{"formula": "Sc11Fe4", "sg": "Fm-3m", "xc": "r2SCAN + SOC", "spin-only magnetisation [T]": 0.08}
{"formula": "Tl₂Co(H₂P₂O₇)₂·2H₂O", "sg": "P1̄", "xc": "r2SCAN+U", "elastic tensor component C11 [GPa]": 62.4, "elastic tensor component C12 [GPa]": 8.2, "elastic tensor component C13 [GPa]": 9.6, "elastic tensor component C22 [GPa]": 46.4, "elastic tensor component C23 [GPa]": 13.5, "elastic tensor component C33 [GPa]": 51.8}
{"formula": "Ru₃Ba₄O₁₀", "sg": "Cmce", "xc": "r2SCAN", "energy separation to the next valence band of the same spin [eV]": 0.00}
{"formula": "Ce₄N₂Te₃", "sg": "Pnma", "xc": "r2SCAN+rVV10", "principal component of the electric field gradient at the nitrogen site [×10²¹ V/m²]": -1.05, "EFG asymmetry (N)": 0.40, "N quadrupolar coupling magnitude [MHz]": 0.517, "maximum nitrogen nuclear quadrupole resonance (NQR) frequency [MHz]": 0.439}
{"formula": "CrInAuTe₃", "sg": "Cmcm", "xc": "HSE06", "calculated band gap [eV]": 0.00}
{"formula": "RbNaCd3S4", "sg": "Cm", "xc": "r2SCAN+rVV10", "shortest Cd–S distance [Å]": 2.46, "shortest Na–S distance [Å]": 2.66, "shortest Rb–S distance [Å]": 3.35}
{"formula": "AuEu₃O₆", "sg": "P1̄", "xc": "r2SCAN", "density of states effective mass for electrons [m0]": 16, "effective DOS N_c (T = 300 K) [cm^-3]": 1.7e+21, "gap to the next-higher conduction band in the same spin channel [eV]": 0.01, "energy of the opposite-spin conduction band minimum above the CBM [eV]": 1.65, "effective mass of holes [m0]": 2.5, "hole density-of-states effective mass [m0]": 2.8}
{"formula": "TmNi2Ge2", "sg": "I4/mmm", "xc": "r2SCAN", "number of 4p electrons per germanium atom in filled states": 3.1, "occupied Ge 4p band center relative to the Fermi level [eV]": -3.77}
{"formula": "Ag₃Ca₃P", "sg": "Cmcm", "xc": "r2SCAN", "ħω_p (intraband, unscreened) [eV]": 2.91, "smallest principal Drude plasma energy ħω_p [eV]": 1.07, "lowest plasmon energy [eV]": 8.82, "Q_LSP (−ε′/ε″) at 633 nm": 0.03, "solar absorptance at zero transmittance [%]": 45, "T_vis of a 10 nm film [%]": 37}
{"formula": "GaNi₃", "sg": "P6₃/mmc", "xc": "r2SCAN", "magnetic moment per atom [Bohr magnetons per atom]": 0.00, "measured": "GaNi3 (Pm-3m): saturation moment per atom 0.029 μB (doped with 0.1 at.% Fe; printed per Fe atom, magnetization)"}
{"formula": "LaVNiP2", "sg": "I-4m2", "xc": "r2SCAN", "volume-normalised absorption cross-section of a small spherical particle in water over 400–700 nm [μm²/μm³]": 17, "volume-normalised absorption cross-section of a small spherical particle in water over 700–1350 nm [μm²/μm³]": 4.4}
{"formula": "MnTlF₄", "sg": "C2/c", "xc": "r2SCAN+U", "CB effective mass m_e* at 10° from the a* direction [m0]": 2.6, "electron effective mass in a direction tilted 10 degrees from the c axis [m0]": 6.4, "effective mass of electrons along the crystallographic b axis [m0]": 11}
{"formula": "Rb2TcI2Cl4", "sg": "I4/mmm", "xc": "r2SCAN+rVV10", "average net Bader charge per Rb atom [e]": 0.87, "average net Bader charge per Tc atom [e]": 1.50, "average net Bader charge per I atom [e]": -0.40, "average net Bader charge per Cl atom [e]": -0.61}
{"formula": "C₁₇H₂₀N₂", "sg": "P2₁", "xc": "r2SCAN+rVV10", "average atomic basin volume of carbon from Bader analysis [Å^3]": 10.3, "average atomic basin volume of hydrogen from Bader analysis [Å^3]": 6.6, "average atomic basin volume of nitrogen from Bader analysis [Å^3]": 13.3}
{"formula": "Mg₆ScCa", "sg": "P4/mmm", "xc": "r2SCAN", "formation enthalpy [eV/atom]": -0.01}
{"formula": "Pt6AuB3", "sg": "P1", "xc": "r2SCAN", "intraband plasma frequency [eV]": 3.54, "square root of the mean-square Fermi velocity [×10⁵ m/s]": 4.42, "ρλ [×10⁻¹⁶ Ω m²]": 18.8, "minimum plasma frequency [eV]": 3.42, "maximum plasma frequency [eV]": 3.75, "ρ × λ (best axis) [×10⁻¹⁶ Ω m²]": 16.9}